DFT results

LAK gives a neutral Mo monovacancy (V(Mo)) (site 1 of 2) in Mo4AlGeC2 (space group P-6m2) (32-atom cell, from the pure elements) (remark: doubtful: it includes the strain energy of another functional's geometry) a formation enthalpy of 0.54 eV. hybrid DFT (HSE06) predicts that a neutral C monovacancy (V(C)) in Ti4C2PSe (space group P-6m2) (32-atom cell, from the pure elements) (remark: doubtful: it includes the strain energy of another functional's geometry) has a formation enthalpy of 2.68 eV. hybrid DFT (HSE06) gives a neutral native S interstitial (S(i)) in Sc8P3Te3S (space group R-3m) (30-atom cell, from the pure elements) (remark: doubtful: it includes the strain energy of another functional's geometry) a formation enthalpy of -4.49 eV. DFT (r2SCAN) gives neutral antisite Cu on the Sb sublattice (Cu(Sb)) in EuCuSb (space group P63/mmc) (24-atom cell, from the pure elements) a formation enthalpy of 2.89 eV. DFT (r2SCAN) gives a neutral Cs vacancy in CsPbIrH6 (space group P3m1) (72-atom cell, from the pure elements) a formation enthalpy of 3.11 eV. r2SCAN+rVV10 predicts that a neutral Ac monovacancy (V(Ac)) in Ac2CoSnO6 (space group C2/m) (30-atom cell, from the pure elements) (remark: not the ground state; doubtful: it includes the strain energy of another functional's geometry) has a formation enthalpy of 9.30 eV. PET-OMat-S (machine-learned potential) predicts that a neutral Ti monovacancy (V(Ti)) (8-fold site) in Ti3IrCo2 (space group P4/mmm) (24-atom cell, from the pure elements) (remark: doubtful: a label or description may not fit the structure that was computed) has a formation enthalpy of 2.47 eV. hybrid DFT (HSE06) gives neutral antisite Rh on the Ta sublattice (Rh(Ta)) (next to 8 Rh and 4 Ta) in Ta3IrRh2 (space group P4/mmm) (24-atom cell, from the pure elements) (remark: doubtful: it includes the strain energy of another functional's geometry) a formation enthalpy of -0.27 eV. rVV10 gives a neutral native Se interstitial (Se(i)) in ordered Zr0.2Ti0.8Se2 (space group P-3m1) (45-atom cell, from the pure elements) a formation enthalpy of 1.77 eV. DFT-PBEsol gives a neutral Mn-on-Y antisite in tetragonal Mn2YB2 (space group I4/mmm) (25-atom cell, from the pure elements) a formation enthalpy of 2.73 eV. DFT (r2SCAN) gives a neutral Te interstitial in W2SeTe3 (space group P-3m1) (48-atom cell, from the pure elements) (remark: doubtful: it includes the strain energy of another functional's geometry) a formation enthalpy of 2.82 eV. WC gives a neutral H interstitial in In2NP (space group P3m1) (36-atom cell, from the pure elements) (remark: doubtful: it includes the strain energy of another functional's geometry) a formation enthalpy of -0.30 eV.